Calculated properties

We ran SCAN on PtMn (P4/mmm) (remark: doubtful: the run may have ended in a false, metastable or unconverged electronic or spin state) and found that its DOS near E$_{F}$ (about ±0.4 eV) is 0.353 states/eV per atom and its largest single-site spin moment (m$_{max}$) is 3.995 μ_B. As measured, it has an ordered moment of 4.3 μB (for Mn, neutron diffraction). We ran DFT-r2SCAN on Ti$_{3}$Mo intermetallic (Fm$\bar{3}$m, cubic) (remark: doubtful) and found that its lowest zone-centre optic mode frequency (negative when imaginary) is 140.8 cm-1. We ran PET-OMat-S+D3(BJ) (machine-learned potential) on ZrPtS4 (C2/m) (+0.75% biaxial strain in the (100) plane) and found that its V/N is 20.3 Å³ per atom. When BaCu2S3 (Cmcm) is calculated with PET-OMat-S (machine-learned potential), the G$_{H}$ is 11.26 GPa, the VRH Young's modulus is 31.08 GPa, the Poisson's ratio ν$_{H}$ in the Hill approximation is 0.380, the polycrystalline longitudinal sound velocity is 3.491 km s⁻¹, the transverse acoustic velocity v$_{T}$ in polycrystalline form is 1.538 km s⁻¹ and the Debye temperature from elastic constants is 187.5 K.